{"formula": "NbMoAl6", "sg": "C2/m", "case": "(010) surface, 3.9 Å film", "xc": "HSE06", "net moment [μB per atom]": 0.1}
{"formula": "CdGaSbTe", "sg": "R3m", "case": "(11-20) surface, 4.4 Å thick layer", "xc": "PET-OMAD-S (machine-learned potential)", "surface energy [J/m²]": 0.3}
{"formula": "Mn3Fe3Ni4 intermetallic", "sg": "P4/mmm", "xc": "HSE06", "density of states within about 0.2 eV of the Fermi level [states/eV per atom]": 0.366, "spin polarisation near the Fermi level [%]": -40.72, "largest spin moment on one atom [μB]": 3.740}
{"formula": "Zn2Cr3GaSe8 (zinc chromium gallium selenide)", "sg": "R-3m", "case": "neutral Va(Zn), 28-atom simulation cell, with respect to the elemental phases", "xc": "r2SCAN", "remark": "not the ground state", "defect formation energy [eV]": 2.6}
{"formula": "ordered Cs0.5K0.5C", "sg": "Pnma", "case": "(010) surface, 11.7 Å thick layer", "xc": "HISS", "electron affinity [eV]": 0.6}
{"formula": "Y4AlCl5", "sg": "C2/m", "case": "(010) surface, 3.7 Å film", "xc": "HISS", "calculated band gap [eV]": 0.6}
{"formula": "In5Ga3Te2Se6", "sg": "P1", "case": "Pb substituting for In (site 1 of 5), 1 in 10", "xc": "HSE06+D3(BJ)", "remark": "doubtful: it includes the strain energy of another functional's geometry", "substitution energy [eV]": 1.6}
{"formula": "FrScSe2", "sg": "P63/mmc", "case": "(11-20) surface, 10.0 Å film", "xc": "N12-SX", "calculated smallest direct gap [eV]": 2.366}
{"formula": "Sb4Te3", "sg": "R-3m", "case": "Be(Sb) (6-fold site), 1 out of 16", "xc": "optB86b-vdW", "remark": "doubtful: it includes the strain energy of another functional's geometry", "substitution energy [eV]": 0.2}
{"formula": "Pb6Se5 (lead selenide)", "sg": "C2/m", "xc": "r2SCAN", "lattice constant a [Å]": 7.415, "lattice constant b [Å]": 12.84, "lattice constant c [Å]": 7.481, "density [g/cm³]": 8.089, "mean distance to the nearest neighbour [Å]": 3.044, "β of the conventional cell [°]": 109.3}
{"formula": "Y2CN2O2", "sg": "P-3m1", "xc": "MACE-MPA-0 (machine-learned potential)", "volume [Å³ per atom]": 14}
{"formula": "Sc2InAl2N5 (scandium indium aluminum nitride)", "sg": "Imm2", "case": "(010) surface, 8.8 Å thick layer", "xc": "r2SCAN", "electron affinity [eV]": 2.3}
{"formula": "KHgSe (potassium mercury selenide)", "case": "(001)-oriented film, film thickness ~7 Å, plane indexed on the ordered lattice, Tl replacing the outermost K atoms", "xc": "LDA", "ionization potential [eV]": 4.5}
{"formula": "Sr2AlNbO6", "sg": "Fm-3m", "xc": "HLE17", "calculated widest gap near the Fermi level [eV]": 3.193, "calculated gap between filled and empty levels [eV]": 3.193}
{"formula": "pyrite-type palladium pernitride", "case": "Zr(Pd), 1 out of 16", "xc": "MS-B86bl", "remark": "doubtful: it includes the strain energy of another functional's geometry", "substitution energy [eV]": -2.7}
{"formula": "KYbS2", "case": "(11-20) film, about 8 Å thick, with Cs for the outermost K", "xc": "HSE06", "remark": "4f levels left out", "ionization potential [eV]": 4.8}